Relaxed structures from a DFT study of interstitial H in amorphous In-Hf-Zn oxide (In:Hf:Zn = 3:1:2)

They can include metastable forms and reference structures, such as a clean host or a free molecule. Learned potentials proposed many of the starting structures, and made any amorphous part.

A periodic cell (HHf10In30O85Zn20, charge +1), relaxed in r2SCAN:
146
Lattice="12.2729 0 0 0 12.2729 0 0 0 12.2729" pbc="T T T"
Hf 8.569 10.636 0.005
O 6.444 1.621 0.202
In 6.43 5.135 0.589
Zn 8.416 1.642 0.683
In 1.942 0.713 0.768
Zn 10.412 7.004 0.89
Zn 2.916 9.887 0.908
O 3.349 2.329 0.952
O 2.302 7.958 0.954
Zn 2.91 4.397 1.114
O 9.491 8.941 1.125
O 10.419 2.518 1.163
O 11.914 10.822 1.193
O 9.33 12.075 1.319
Zn 4.346 7.462 1.358
H 0.582 10.883 1.555
Zn 9.114 4.018 1.714
O 4.83 4.317 1.738
O 6.279 6.858 1.711
Zn 11.139 0.593 1.798
O 4.595 9.397 1.802
In 5.406 2.224 1.909
In 12.124 3.686 1.89
O 10.595 5.248 1.897
In 7.569 8.505 1.881
O 7.237 10.757 1.869
O 0.579 1.538 2.049
O 2.057 11.232 2.016
O 1.518 4.845 2.417
O 11.666 7.604 2.396
In 10.9 9.533 2.54
O 7.773 1.743 2.605
In 1.449 6.958 2.615
O 4.787 0.369 2.806
O 7.489 4.492 2.768
O 3.582 6.614 3.024
Hf 5.454 10.732 2.973
Hf 8.478 12.182 3.222
O 8.751 7.213 3.336
Zn 4.224 4.71 3.583
Zn 1.442 1.993 3.669
O 10.443 0.477 3.76
In 6.967 6.345 3.801
O 6.319 8.676 3.797
O 9.356 10.248 3.843
In 10.458 5.986 3.893
O 5.626 2.835 4.018
O 12.214 3.223 4.068
In 1.977 10.662 4.099
O 2.975 3.218 4.232
O 12.163 10.021 4.237
Hf 7.648 3.092 4.331
O 1.917 8.448 4.267
O 9.545 3.975 4.407
O 6.941 11.354 4.358
In 4.118 7.985 4.5
O 4.068 10.261 4.462
O 2.221 0.514 4.635
In 4.188 1.439 4.608
O 0.355 6.213 4.583
O 5.288 5.864 4.854
O 8.339 1.28 5.125
In 10.656 2.24 5.092
In 1.427 4.477 5.101
In 7.78 9.371 5.22
In 10.732 11.137 5.352
Hf 0.157 8.143 5.462
O 10.548 7.228 5.675
O 4.984 0.407 6.196
O 7.2 3.934 6.165
O 7.515 7.54 6.244
O 11.661 0.543 6.266
In 7.211 12.149 6.302
O 2.938 5.253 6.517
O 8.95 10.717 6.495
O 2.042 10.842 6.529
In 1.455 0.697 6.601
O 0.992 2.951 6.591
O 4.187 8.361 6.565
In 4.204 10.555 6.617
In 5.302 4.794 6.655
O 11.52 9.69 6.795
O 6.32 10.146 6.822
O 10.193 2.789 7.14
O 1.175 7.833 7.07
In 9.218 6.96 7.237
Zn 6.051 8.111 7.547
Zn 8.458 3.656 7.612
O 4.551 3.253 7.775
In 2.999 7.057 7.766
Zn 10.899 1.085 7.994
Zn 11.713 3.635 7.961
In 2.461 3.687 7.989
O 2.614 1.356 8.14
O 5.273 6.327 8.08
In 1.023 9.708 8.12
In 4.768 1.18 8.19
O 6.881 0.369 8.261
In 10.043 10.081 8.348
O 9.13 5.343 8.459
O 0.65 4.853 8.632
O 4.408 11.297 8.628
O 9.864 12.053 8.821
O 9.323 8.214 8.93
Zn 6.334 10.71 8.903
O 2.62 8.837 9.348
O 11.909 2.019 9.382
O 6.36 8.842 9.407
O 0.995 11.479 9.413
O 8.033 3.105 9.498
O 2.904 6.157 9.63
O 11.749 9.396 9.577
In 8.31 0.852 9.672
Zn 1.399 1.205 9.733
O 2.232 3.307 10.058
In 5.016 6.002 10.126
O 5.267 1.518 10.187
Zn 10.997 7.72 10.218
In 3.022 10.89 10.163
Zn 7.883 7.892 10.393
Hf 8.965 4.967 10.482
O 10.825 4.22 10.638
Hf 0.88 4.843 10.668
O 7.104 6.086 10.727
Zn 6.618 2.896 10.805
O 0.378 6.875 10.82
O 7.399 11.544 10.837
O 2.726 0.602 11.116
Hf 12.139 10.834 11.144
In 3.758 2.573 11.173
O 5.2 4.205 11.242
Hf 2.26 7.591 11.177
O 10.172 10.504 11.211
O 9.378 1.481 11.281
Hf 11.201 2.289 11.328
O 9.717 6.735 11.337
Zn 5.526 9.114 11.268
Zn 5.665 0.03 11.506
O 4.422 7.507 11.558
O 1.619 9.84 11.587
O 4.531 10.74 11.624
O 12.261 0.526 11.73
O 2.296 5.551 11.97
O 7.34 8.969 12.009
O 0.487 3.412 12.132
O 8.131 4.069 12.228

A periodic cell (HHf10In30O85Zn20, charge +1), relaxed in HSE06:
146
Lattice="12.2729 0 0 0 12.2729 0 0 0 12.2729" pbc="T T T"
Hf 8.58 10.632 0.026
O 6.426 1.645 0.206
In 6.418 5.131 0.574
Zn 8.404 1.624 0.677
In 1.937 0.718 0.767
O 3.352 2.328 0.935
Zn 10.406 7.001 0.909
Zn 2.875 9.874 0.936
O 2.296 7.939 0.954
Zn 2.907 4.403 1.1
O 10.432 2.529 1.158
O 9.49 8.931 1.155
O 11.907 10.837 1.221
O 9.323 12.08 1.335
Zn 4.345 7.478 1.361
H 0.569 10.905 1.578
Zn 9.114 4.021 1.716
O 4.83 4.318 1.731
O 6.29 6.855 1.691
Zn 11.136 0.609 1.814
O 4.582 9.414 1.796
In 5.389 2.225 1.906
In 12.126 3.695 1.888
O 10.597 5.25 1.925
In 7.571 8.505 1.89
O 7.237 10.744 1.88
O 0.59 1.557 2.043
O 2.047 11.247 2.028
O 1.512 4.859 2.391
O 11.672 7.615 2.418
In 10.905 9.535 2.55
O 7.794 1.746 2.607
In 1.448 6.957 2.622
O 4.795 0.37 2.814
O 7.487 4.486 2.779
O 3.587 6.632 3.039
Hf 5.454 10.728 2.977
Hf 8.478 12.185 3.239
O 8.735 7.194 3.353
Zn 4.227 4.711 3.581
Zn 1.449 2.001 3.67
O 10.438 0.491 3.783
In 6.947 6.328 3.76
O 6.318 8.674 3.792
O 9.367 10.253 3.85
In 10.446 5.978 3.91
O 5.623 2.818 3.999
O 12.22 3.229 4.068
In 1.971 10.666 4.105
O 2.975 3.225 4.238
O 12.164 10.025 4.248
Hf 7.644 3.081 4.33
O 1.909 8.454 4.263
O 9.545 3.957 4.412
O 6.94 11.341 4.363
In 4.106 7.994 4.506
O 4.056 10.252 4.46
O 2.227 0.518 4.641
In 4.191 1.44 4.607
O 0.363 6.203 4.588
O 5.306 5.846 4.855
O 8.307 1.264 5.126
In 10.671 2.247 5.093
In 1.425 4.472 5.116
In 7.77 9.377 5.219
In 10.731 11.134 5.359
Hf 0.158 8.137 5.459
O 10.558 7.198 5.688
O 4.977 0.41 6.193
O 7.197 3.917 6.167
O 11.672 0.531 6.267
O 7.538 7.581 6.275
In 7.198 12.143 6.305
O 2.928 5.248 6.521
O 8.947 10.713 6.489
O 2.04 10.842 6.528
In 1.458 0.69 6.595
O 0.999 2.946 6.587
O 4.181 8.354 6.562
In 4.192 10.554 6.611
In 5.316 4.786 6.656
O 11.52 9.685 6.794
O 6.299 10.157 6.806
O 10.203 2.776 7.13
O 1.182 7.845 7.066
In 9.225 6.965 7.243
Zn 6.051 8.099 7.55
Zn 8.47 3.652 7.612
O 4.535 3.23 7.721
In 2.991 7.045 7.746
Zn 10.899 1.072 7.993
Zn 11.726 3.61 7.979
In 2.465 3.672 7.978
O 2.605 1.349 8.132
O 5.277 6.308 8.076
In 1.023 9.707 8.124
In 4.757 1.173 8.182
O 6.88 0.352 8.267
In 10.05 10.076 8.335
O 9.123 5.349 8.454
O 0.67 4.841 8.629
O 4.384 11.301 8.612
O 9.852 12.04 8.812
O 9.338 8.219 8.923
Zn 6.304 10.702 8.867
O 11.911 2.006 9.384
O 2.608 8.857 9.354
O 6.368 8.851 9.402
O 1.005 11.469 9.42
O 8.031 3.093 9.497
O 2.925 6.191 9.614
O 11.745 9.41 9.574
In 8.313 0.834 9.677
Zn 1.402 1.195 9.733
O 2.253 3.312 10.048
In 5.018 6.016 10.121
O 5.256 1.53 10.172
Zn 11.008 7.719 10.216
In 3.022 10.888 10.168
Zn 7.887 7.897 10.392
Hf 8.961 4.969 10.478
O 10.813 4.206 10.615
Hf 0.896 4.844 10.657
O 7.102 6.089 10.71
Zn 6.608 2.906 10.792
O 0.393 6.871 10.808
O 7.423 11.569 10.88
O 2.722 0.6 11.127
Hf 12.146 10.839 11.145
In 3.76 2.569 11.168
O 5.194 4.218 11.23
Hf 2.271 7.591 11.166
O 10.187 10.495 11.242
O 9.373 1.492 11.276
Hf 11.195 2.296 11.332
O 9.73 6.726 11.338
Zn 5.539 9.122 11.272
Zn 5.675 0.041 11.492
O 4.428 7.513 11.554
O 1.616 9.845 11.601
O 4.547 10.75 11.589
O 12.262 0.53 11.732
O 2.318 5.55 11.937
O 7.354 8.97 12.017
O 0.475 3.434 12.124
O 8.127 4.096 12.233

A periodic cell (Hf10In30O85Zn20), relaxed in r2SCAN:
145
Lattice="12.2729 0 0 0 12.2729 0 0 0 12.2729" pbc="T T T"
O 8.328 4.21 0.086
Hf 8.738 10.593 0.129
O 6.375 2.141 0.267
Zn 8.326 1.971 0.638
In 1.915 0.592 0.826
In 6.436 4.817 0.79
O 12.13 10.045 0.825
Zn 10.179 6.948 0.902
O 3.216 2.327 1
O 2.202 7.877 1
Zn 2.896 4.416 1.097
O 9.56 8.761 1.205
Zn 1.8 9.722 1.158
O 10.511 2.613 1.269
Zn 4.34 7.464 1.326
O 5.116 9.287 1.461
O 6.296 6.694 1.649
O 9.819 11.679 1.593
O 5.131 0.064 1.716
In 7.521 8.392 1.83
In 12.218 3.739 1.934
O 4.727 4.248 1.855
O 10.725 5.394 1.938
O 7.479 10.663 1.924
Zn 11.104 0.829 2.025
In 5.151 2.136 2.004
Zn 9.249 4.063 2.017
O 0.641 1.541 2.139
O 2.324 11.257 2.11
O 1.572 4.912 2.432
In 10.957 9.701 2.508
O 8.031 1.631 2.556
O 7.417 4.356 2.81
In 1.441 6.981 2.759
Hf 5.536 10.708 2.768
O 3.613 6.731 3.004
O 11.735 7.83 3.136
O 8.744 7.067 3.269
Hf 8.544 12.085 3.278
Zn 4.088 4.892 3.562
Zn 1.56 2.027 3.735
In 6.972 6.27 3.829
O 6.362 8.531 3.783
O 10.464 0.553 3.927
In 10.545 6.125 3.942
O 5.697 2.378 4.001
O 9.425 10.193 3.976
O 0.02 3.264 4.088
In 2.046 10.767 4.143
O 12.233 10.265 4.235
Hf 7.661 2.907 4.343
O 3.038 3.383 4.253
O 9.556 3.848 4.28
O 1.979 8.533 4.274
O 4.159 10.272 4.285
O 6.902 11.342 4.28
In 4.182 8.046 4.49
O 2.465 0.642 4.714
O 0.45 6.187 4.709
O 5.268 5.817 4.848
O 8.279 1.162 5.215
In 10.784 2.298 5.186
In 1.442 4.488 5.229
In 7.806 9.311 5.191
In 4.162 1.925 5.306
Hf 0.134 8.256 5.356
In 10.743 11.191 5.446
O 10.567 7.263 5.731
O 7.188 3.877 6.126
O 7.548 7.435 6.206
O 5.074 0.328 6.267
O 11.706 0.573 6.371
O 2.088 10.825 6.444
In 7.211 12.006 6.403
O 1.206 2.789 6.461
O 4.202 8.328 6.539
In 4.263 10.524 6.491
In 1.5 0.626 6.639
O 2.979 5.201 6.642
O 8.958 10.657 6.566
In 5.291 4.806 6.662
O 6.328 10.028 6.657
O 11.557 9.728 6.809
O 1.191 7.852 6.971
O 4.489 2.945 7.21
O 10.227 2.851 7.196
In 9.239 6.952 7.267
Zn 6.077 8.103 7.498
Zn 8.432 3.626 7.587
In 2.969 7.057 7.761
In 2.399 3.567 7.992
Zn 10.975 1.207 8.079
O 5.306 6.28 8.075
In 1.069 9.668 8.098
O 2.648 1.298 8.222
In 4.786 1 8.292
Zn 11.217 4.067 8.394
O 9.421 5.243 8.401
In 10.077 10.127 8.42
O 6.87 0.107 8.474
O 4.273 11.19 8.488
O 0.666 4.761 8.604
O 9.838 12.146 8.766
O 9.372 8.212 8.929
Zn 6.066 10.631 9.228
O 2.66 8.742 9.255
O 6.349 8.756 9.332
O 1.069 11.393 9.434
O 12.016 1.921 9.527
O 8.036 3.092 9.482
O 2.945 6.134 9.634
O 11.793 9.336 9.576
In 8.328 0.797 9.819
Zn 1.455 1.064 9.789
O 2.366 3.328 10.065
In 5.096 6.112 10.149
O 5.278 1.589 10.199
Zn 11.048 7.668 10.193
In 3.104 10.824 10.187
Zn 7.858 7.936 10.276
O 7.239 6.052 10.412
O 10.878 4.135 10.504
Hf 8.974 4.965 10.539
Zn 6.538 3.018 10.648
Hf 1.001 4.838 10.644
O 0.447 6.837 10.749
O 10.142 10.564 11.046
O 5.023 10.88 11.042
Hf 2.315 7.595 11.126
O 2.778 0.535 11.191
Hf 12.139 10.716 11.19
In 3.786 2.538 11.267
O 5.207 4.314 11.275
O 9.799 6.67 11.298
O 9.422 1.618 11.377
Hf 11.304 2.247 11.397
O 1.815 9.725 11.446
O 7.585 11.9 11.435
O 4.431 7.562 11.56
Zn 5.551 9.18 11.711
O 12.268 0.411 11.876
Zn 5.765 0.143 11.994
O 2.37 5.559 11.96
O 7.492 8.969 11.952
O 0.523 3.467 12.149

A periodic cell (Hf10In30O85Zn20), relaxed in HSE06:
145
Lattice="12.2729 0 0 0 12.2729 0 0 0 12.2729" pbc="T T T"
O 8.286 4.184 0.078
Hf 8.755 10.579 0.142
O 6.344 2.07 0.242
Zn 8.309 1.999 0.627
In 1.899 0.604 0.823
In 6.43 4.824 0.798
O 12.123 10.039 0.822
Zn 10.167 6.936 0.854
O 3.223 2.321 0.976
O 2.223 7.886 1.013
Zn 2.898 4.412 1.092
O 9.56 8.744 1.231
Zn 1.785 9.729 1.155
O 10.513 2.631 1.267
Zn 4.341 7.483 1.332
O 5.153 9.28 1.463
O 9.831 11.672 1.612
O 6.314 6.692 1.657
O 5.13 0.046 1.752
In 7.516 8.4 1.84
In 12.209 3.761 1.924
O 4.732 4.235 1.853
O 7.49 10.661 1.929
Zn 11.094 0.854 2.042
In 5.144 2.121 1.982
O 10.698 5.411 1.963
O 0.641 1.574 2.129
Zn 9.255 4.039 2.098
O 2.286 11.275 2.11
O 1.556 4.932 2.396
O 8.026 1.62 2.549
In 10.96 9.716 2.507
O 7.401 4.352 2.823
In 1.469 6.987 2.766
Hf 5.551 10.691 2.789
O 3.63 6.74 3.026
O 11.767 7.864 3.137
O 8.72 7.09 3.319
Hf 8.546 12.08 3.287
Zn 4.106 4.888 3.564
Zn 1.553 2.06 3.731
In 6.954 6.259 3.802
O 6.355 8.53 3.796
O 10.456 0.561 3.944
In 10.562 6.232 3.91
O 5.664 2.358 3.974
O 9.435 10.193 3.983
O 0.01 3.291 4.085
In 2.052 10.784 4.141
O 12.243 10.28 4.236
O 3.024 3.407 4.264
O 9.52 3.759 4.263
O 1.992 8.553 4.269
O 4.155 10.274 4.29
O 6.911 11.313 4.284
Hf 7.632 2.876 4.351
In 4.184 8.059 4.503
O 2.452 0.661 4.71
O 0.485 6.21 4.694
O 5.288 5.798 4.859
O 8.236 1.13 5.208
In 10.796 2.305 5.183
In 1.435 4.502 5.241
In 7.803 9.312 5.198
In 4.149 1.926 5.29
Hf 0.166 8.275 5.355
In 10.748 11.19 5.443
O 10.604 7.253 5.742
O 7.166 3.846 6.136
O 7.576 7.474 6.247
O 5.06 0.331 6.26
O 11.711 0.569 6.367
O 2.097 10.839 6.44
In 7.201 11.993 6.409
O 1.195 2.8 6.451
O 4.208 8.328 6.543
In 4.261 10.525 6.501
In 1.496 0.634 6.624
O 8.965 10.658 6.56
In 5.283 4.801 6.669
O 2.963 5.207 6.66
O 6.319 10.04 6.653
O 11.573 9.739 6.805
O 1.214 7.874 6.974
O 10.23 2.839 7.185
O 4.461 2.946 7.173
In 9.263 6.954 7.262
Zn 6.088 8.105 7.518
Zn 8.434 3.613 7.583
In 2.974 7.062 7.764
In 2.382 3.561 7.983
Zn 10.967 1.194 8.076
O 5.296 6.264 8.086
In 1.077 9.674 8.105
O 2.627 1.302 8.205
In 4.768 1.006 8.263
Zn 11.207 4.049 8.418
O 9.406 5.243 8.386
In 10.09 10.118 8.399
O 6.876 0.121 8.467
O 4.268 11.203 8.492
O 0.661 4.748 8.618
O 9.842 12.124 8.776
O 9.395 8.213 8.911
Zn 6.062 10.656 9.237
O 2.662 8.755 9.259
O 6.372 8.783 9.338
O 1.082 11.382 9.438
O 12.008 1.909 9.531
O 8.033 3.087 9.486
O 2.944 6.155 9.633
O 11.796 9.344 9.569
In 8.334 0.767 9.826
Zn 1.449 1.052 9.783
O 5.255 1.633 10.132
O 2.398 3.342 10.054
In 5.085 6.092 10.157
Zn 11.066 7.657 10.177
In 3.106 10.83 10.192
Zn 7.87 7.931 10.269
O 7.225 6.054 10.402
O 10.82 4.096 10.487
Hf 8.94 4.942 10.52
Zn 6.526 3.007 10.647
Hf 1.048 4.849 10.641
O 0.463 6.838 10.763
Hf 2.329 7.607 11.129
O 10.155 10.548 11.066
O 5.013 10.874 11.052
O 2.769 0.533 11.196
Hf 12.144 10.717 11.189
In 3.791 2.512 11.252
O 5.214 4.313 11.295
O 9.796 6.649 11.267
O 9.417 1.591 11.38
Hf 11.289 2.254 11.395
O 1.821 9.731 11.448
O 7.593 11.854 11.415
O 4.442 7.559 11.553
Zn 5.577 9.169 11.693
O 0 0.415 11.875
Zn 5.791 0.086 12.047
O 2.407 5.57 11.952
O 7.514 8.955 11.964
O 0.499 3.502 12.131

A periodic cell (HHf10In30O85Zn20, charge +1), relaxed in r2SCAN:
146
Lattice="12.2729 0 0 0 12.2729 0 0 0 12.2729" pbc="T T T"
O 8.131 4.152 0.005
Hf 8.571 10.639 0.066
O 6.446 1.652 0.27
Zn 8.423 1.621 0.747
In 1.947 0.71 0.837
In 6.415 5.069 0.774
Zn 10.428 7.003 0.95
O 3.346 2.33 1.006
O 2.318 7.978 1.019
Zn 2.941 9.906 0.964
O 10.409 2.536 1.217
Zn 2.902 4.386 1.206
O 9.494 8.947 1.179
O 11.915 10.816 1.254
Zn 4.345 7.466 1.409
O 9.338 12.086 1.378
H 0.583 10.874 1.613
Zn 9.116 4.02 1.77
O 4.806 4.282 1.848
O 6.272 6.857 1.767
O 4.619 9.398 1.847
Zn 11.144 0.612 1.875
In 12.116 3.706 1.946
In 7.572 8.496 1.925
O 7.246 10.752 1.92
In 5.395 2.196 1.991
O 10.586 5.256 1.969
O 0.582 1.567 2.097
O 2.056 11.23 2.068
O 11.672 7.614 2.439
O 1.506 4.864 2.487
In 10.897 9.536 2.605
O 7.782 1.754 2.667
In 1.448 6.976 2.672
O 7.484 4.503 2.824
O 4.778 0.354 2.868
Hf 5.467 10.727 3.033
O 3.58 6.623 3.081
Hf 8.494 12.197 3.29
O 8.754 7.214 3.385
Zn 4.211 4.727 3.665
O 10.442 0.507 3.833
Zn 1.407 1.995 3.754
In 6.977 6.372 3.906
O 6.335 8.674 3.857
O 9.361 10.262 3.905
In 10.461 5.989 3.963
O 5.639 2.808 4.093
O 12.18 3.25 4.099
In 1.976 10.659 4.15
O 2.984 3.217 4.229
O 1.911 8.453 4.326
O 12.159 10.03 4.301
Hf 7.648 3.093 4.402
O 6.95 11.364 4.412
O 9.53 4.003 4.513
O 4.07 10.249 4.511
O 0.343 6.227 4.647
In 4.107 7.986 4.565
O 2.218 0.496 4.662
In 4.168 1.446 4.671
O 5.28 5.877 4.92
In 1.428 4.479 5.121
O 8.333 1.296 5.199
In 10.684 2.289 5.221
In 7.785 9.381 5.285
In 10.731 11.156 5.421
Hf 0.154 8.158 5.527
O 10.536 7.273 5.715
O 7.158 3.959 6.221
O 4.971 0.406 6.254
O 11.654 0.56 6.329
O 7.507 7.53 6.298
In 7.202 12.158 6.357
O 1.113 2.855 6.482
In 1.462 0.692 6.638
O 2.914 5.252 6.562
O 4.168 8.364 6.627
O 8.945 10.719 6.558
O 2.039 10.837 6.583
In 5.238 4.789 6.715
In 4.195 10.558 6.671
O 11.525 9.71 6.865
O 6.312 10.15 6.862
O 1.161 7.836 7.142
O 10.169 2.811 7.265
In 9.223 6.963 7.283
Zn 8.404 3.651 7.648
Zn 6.022 8.108 7.597
O 4.487 3.238 7.809
In 2.978 7.037 7.825
In 2.359 3.625 7.996
Zn 10.955 1.142 8.069
O 5.211 6.333 8.136
In 4.747 1.188 8.249
O 2.594 1.315 8.222
In 1.024 9.713 8.189
O 6.877 0.38 8.319
Zn 11.266 3.932 8.448
O 9.34 5.291 8.445
In 10.053 10.103 8.418
O 0.63 4.81 8.678
O 4.404 11.307 8.682
O 9.878 12.086 8.849
Zn 6.33 10.735 8.936
O 9.326 8.221 8.973
O 2.628 8.848 9.412
O 6.334 8.881 9.44
O 11.93 2.006 9.485
O 8.005 3.153 9.54
O 0.99 11.47 9.492
In 8.324 0.865 9.713
O 2.863 6.16 9.708
O 11.749 9.389 9.652
Zn 1.4 1.196 9.806
O 2.281 3.321 10.106
O 5.281 1.538 10.243
In 5.007 6.005 10.193
In 3.027 10.905 10.221
Zn 11.012 7.715 10.291
Zn 7.864 7.946 10.377
O 10.774 4.165 10.542
Hf 8.912 5.013 10.522
O 7.147 6.118 10.538
Hf 0.998 4.876 10.712
Zn 6.629 2.914 10.871
O 0.407 6.881 10.896
O 7.412 11.57 10.907
O 2.731 0.609 11.182
In 3.781 2.581 11.239
Hf 2.273 7.634 11.24
Hf 12.141 10.841 11.216
O 9.36 1.527 11.328
O 5.237 4.24 11.347
Zn 5.532 9.139 11.321
O 10.17 10.534 11.258
Hf 11.204 2.3 11.391
O 9.757 6.709 11.403
Zn 5.679 0.048 11.559
O 4.435 7.529 11.599
O 1.63 9.845 11.649
O 4.537 10.761 11.685
O 12.258 0.534 11.814
O 7.352 8.964 12.041
O 2.373 5.563 12.05
O 0.439 3.507 12.168

A periodic cell (HHf10In30O85Zn20, charge +1), relaxed in HSE06:
146
Lattice="12.2729 0 0 0 12.2729 0 0 0 12.2729" pbc="T T T"
O 8.121 4.188 0.009
Hf 8.583 10.633 0.087
O 6.424 1.675 0.279
Zn 8.408 1.6 0.741
In 1.937 0.715 0.833
In 6.402 5.046 0.797
O 3.346 2.325 0.991
Zn 10.428 6.998 0.962
O 2.316 7.962 1.019
Zn 2.908 9.897 0.989
O 10.422 2.548 1.211
Zn 2.897 4.389 1.197
O 9.49 8.937 1.207
O 11.907 10.826 1.277
Zn 4.344 7.48 1.412
O 9.332 12.089 1.396
H 0.57 10.891 1.631
Zn 9.118 4.024 1.768
O 6.278 6.852 1.754
O 4.606 9.412 1.846
Zn 11.141 0.629 1.89
In 12.119 3.717 1.94
O 4.797 4.272 1.855
In 7.573 8.493 1.93
O 7.245 10.737 1.93
In 5.37 2.186 1.993
O 10.589 5.258 1.995
O 0.591 1.587 2.091
O 2.043 11.247 2.076
O 11.681 7.626 2.449
O 1.5 4.878 2.466
In 10.9 9.536 2.614
O 7.808 1.758 2.668
In 1.445 6.978 2.675
O 7.477 4.501 2.83
O 4.784 0.349 2.881
Hf 5.47 10.718 3.04
O 3.581 6.639 3.099
Hf 8.496 12.199 3.308
O 8.74 7.194 3.402
Zn 4.208 4.73 3.672
Zn 1.416 2.004 3.754
O 10.438 0.522 3.856
In 6.957 6.365 3.875
O 6.339 8.673 3.852
O 9.374 10.269 3.913
In 10.45 5.979 3.98
O 5.639 2.784 4.078
O 12.186 3.257 4.098
O 2.985 3.222 4.237
In 1.969 10.665 4.152
O 1.9 8.458 4.321
O 12.159 10.034 4.311
Hf 7.643 3.082 4.4
O 6.951 11.353 4.417
O 9.529 3.985 4.512
O 4.056 10.239 4.51
In 4.087 7.995 4.572
O 2.223 0.497 4.666
In 4.169 1.445 4.676
O 0.347 6.219 4.651
O 5.296 5.861 4.924
In 1.424 4.476 5.134
O 8.3 1.281 5.2
In 10.7 2.297 5.22
In 7.777 9.387 5.287
In 10.731 11.154 5.428
Hf 0.154 8.153 5.526
O 10.545 7.249 5.725
O 7.156 3.944 6.222
O 4.963 0.407 6.254
O 11.662 0.55 6.33
O 7.526 7.566 6.327
In 7.189 12.154 6.359
O 1.125 2.846 6.47
In 1.463 0.687 6.63
O 2.905 5.246 6.562
O 4.16 8.358 6.624
O 8.943 10.715 6.553
O 2.037 10.838 6.584
In 5.252 4.78 6.718
In 4.182 10.557 6.664
O 6.291 10.162 6.844
O 11.527 9.707 6.866
O 1.171 7.847 7.139
O 10.183 2.806 7.251
In 9.229 6.972 7.287
Zn 8.418 3.65 7.647
Zn 6.02 8.094 7.597
O 4.474 3.213 7.754
In 2.973 7.019 7.808
In 2.362 3.606 7.983
Zn 10.952 1.137 8.068
O 5.201 6.315 8.133
In 4.737 1.182 8.244
O 2.585 1.31 8.212
In 1.027 9.71 8.194
O 6.878 0.362 8.326
O 9.339 5.299 8.434
In 10.064 10.102 8.407
Zn 11.266 3.923 8.47
O 0.649 4.788 8.675
O 4.38 11.312 8.667
O 9.869 12.076 8.843
Zn 6.299 10.727 8.893
O 9.342 8.231 8.962
O 2.62 8.867 9.42
O 6.339 8.891 9.431
O 11.931 1.991 9.492
O 7.998 3.144 9.537
O 1.001 11.459 9.501
O 11.748 9.401 9.65
In 8.326 0.846 9.721
O 2.877 6.184 9.697
Zn 1.403 1.186 9.804
O 2.316 3.326 10.096
O 5.275 1.55 10.23
In 5.013 6.017 10.194
In 3.027 10.904 10.227
Zn 11.028 7.711 10.288
Zn 7.868 7.957 10.364
O 10.743 4.139 10.518
Hf 8.902 5.02 10.512
O 7.153 6.127 10.48
Hf 1.037 4.88 10.698
Zn 6.622 2.929 10.865
O 0.428 6.876 10.883
O 7.437 11.597 10.954
O 2.729 0.608 11.191
In 3.788 2.574 11.239
Hf 2.286 7.639 11.231
Hf 12.147 10.845 11.219
O 9.353 1.536 11.325
O 5.237 4.258 11.349
Zn 5.546 9.147 11.319
O 10.183 10.525 11.286
Hf 11.197 2.308 11.393
O 9.773 6.698 11.4
Zn 5.688 0.057 11.547
O 4.443 7.538 11.591
O 1.628 9.848 11.662
O 4.55 10.77 11.655
O 12.259 0.537 11.821
O 2.407 5.564 12.028
O 7.366 8.963 12.044
O 0.426 3.538 12.152
